| formula | case | theory | remark | barrier height from the adsorbed reactant to the transition state [eV] |
|---|---|---|---|---|
| cyclo[C(CH2CH3)CH2CH2CH2CHCH]* + * → cyclo[C(CH2CH3)CH2CH2CHCHCH]* + H* over Ru(0001) | - | RPBE//rev-vdW-DF2 | - | 0.46 |
| the reaction MoCl4* → MoCl3* + Cl* on Mo(110) precovered with 5.3 Cl per nm² | 1.12 nm² cell | r2SCAN+rVV10//rev-vdW-DF2 | the same calculation in rev-vdW-DF2 missed its lab check on clean surfaces' barriers; the layer rearranges into a higher form than its reference, and a lower one may exist; it may split as it lands; further bonds break past the saddle | 0.88 |